| formula | space group | case | method | remark | result |
|---|---|---|---|---|---|
| α-In2Se3-type monolayer of AlGaS2Se with S-Al-Se-Ga-S stacking from the bottom | - | the polar form is the one with its fourfold metal below, in the reversed form with its fourfold metal above, on the polar form's lattice | DFT (LDA) | not checked against measurements | energy difference ΔE with respect to the polar phase -404.10 meV per 5-atom cell; voltage of the top-side vacuum with respect to the bottom-side vacuum 1.729 V |
| rutile germania | P42/mnm, no. 136 | Tc-on-Ge substitution, in its lowest form at each charge | hybrid DFT (HSE06) | the supercell may bias an open shell's anisotropy; not checked against measurements | change in defect formation energy at -1.5% volumetric strain under hydrostatic deformation, charge state 0 132 meV; change in defect formation energy at +1.5% volumetric strain under hydrostatic deformation, charge state 0 -123 meV; ΔE_form (-2% biaxial strain, (001) plane, q = 0) 177 meV; ΔE_form (+2% biaxial strain, (001) plane, q = 0) -106 meV; change in defect formation energy at -1% strain under uniaxial stress along [100], charge state 0 18 meV; change in defect formation energy at +1% strain under uniaxial stress along [100], charge state 0 -20 meV |
| Ti5Si3 | P63/mcm | interstitial Cl, most stable site, Cl next to 6 Ti | DFT (r2SCAN) | - | minimum Cl-Ti distance 2.39 angstrom; distance from Cl to the nearest ideal Ti lattice site 2.26 angstrom |
| a single V adatom on bare θ-TaN(0001), ending in Ta | - | - | transition-state theory on rev-vdW-DF2 | the same calculation in r2SCAN+rVV10 missed its lab check on barriers; only a scale, as the barrier is under 3 kT | surface-diffusion hop rate per path, lowest-barrier direction, 250 °C 1.3e+11 s⁻¹; surface-diffusion hop rate per path, lowest-barrier direction, 400 °C 2.3e+11 s⁻¹ |
| Si dangling-bond defect with O_3 back-bonding near the interface of nitrided SiO2 on Si0.75Ge0.25(110) under strain to Si | - | 6.1 Å into the amorphous SiO2 from interface 1, total charge 0, reaction: Si• + HF → Si-F + H | DFT (r2SCAN) | one path at one site in one model; the released atom ends up bonded, not free; the reactants have a lower arrangement; only H's modes are counted; not checked against measurements | ZPE correction to the forward barrier (H) -0.148 eV; ZPE correction to the forward barrier (D) -0.104 eV; ZPE(transition state) − ZPE(final state) for hydrogen -0.086 eV; change in reverse barrier height due to zero-point energy, D case -0.061 eV; ZPE correction to the reaction energy (H) -0.062 eV; ZPE correction to ΔE_rxn with D in place of H -0.044 eV |
| clean GaP(110) surface | - | etch step *Ga + *PH2 + HBr(g) → *Ga-Br + PH3(g) (HBr turning PH2 into PH3; once the site has reacted with 2 HBr), 1.25 nm² cell | r2SCAN+rVV10 | the saddle covers only a later part of the step | r(Ga-Br) at the TS, bond formed 2.51 angstrom; r(P-H) at the TS, bond formed 1.90 angstrom; Br-H separation at the saddle point (bond broken in the reaction) 1.62 angstrom; P–Ga distance at the saddle point, shorter of two bonds broken by the reaction 2.44 angstrom; P-Ga distance at the transition state, a bond that the reaction breaks, longer of two 3.45 angstrom; lower bound on the imaginary frequency of the transition state 423 1/cm |
| Al(CH3CH(CH2)CH3)2Cp on the Al-terminated Ni2Al3(10-11) surface | - | - | detailed balance with unit sticking on rev-vdW-DF2 | this method missed its lab check on binding energies; an adsorbate's ring lies on the surface, and has nearly left its metal | log10(k_d/s⁻¹) for desorption at 200 °C -2.2; log10(k_d/s⁻¹) for desorption at 300 °C 1.7; log10(k_d/s⁻¹) for desorption at 400 °C 4.3 |
| HfSiO4 | I41/amd | N on O's site, net spin 1 μB at charge +2 and 0 μB at charge +1, in a metastable form at charge +1 | HISS | one charge is never the lowest (negative U); the same atoms are lower as another defect; this method missed its lab check | (2+/+) CTL above the VBM 2.09 eV; (2+/+) CTL below the CBM 6.12 eV |